Calculated properties

- Zn<sub>3</sub>Ga<sub>5</sub> in R-3m, No. 166: r²SCAN unit cell dimension a 6.216 Å, lattice constant c 11.94 Å
- Ni3Ti-type TiPt<sub>3</sub>, Na substitutional on Ti (site 2 of 2), 1 in every 8 substituted: r²SCAN unit cell dimension a 5.553 Å, lattice constant c 9.039 Å, doped-site bond distance d<sub>avg</sub>, averaged over the 12 nearest neighbours 2.800 Å, change in average atomic volume 0.080 %
- TaS<sub>2</sub> in R-3m, No. 166, Li substitutional on Ta, 1 in every 8 substituted: r²SCAN+rVV10 unit cell dimension a 3.413 Å, lattice constant c 35.56 Å, doped-site bond distance d<sub>avg</sub>, averaged over the 6 nearest neighbours 2.476 Å, change in average atomic volume 1.042 %
- ScCuOS in R-3m, No. 166: r²SCAN unit cell dimension a 3.627 Å, lattice constant c 28.66 Å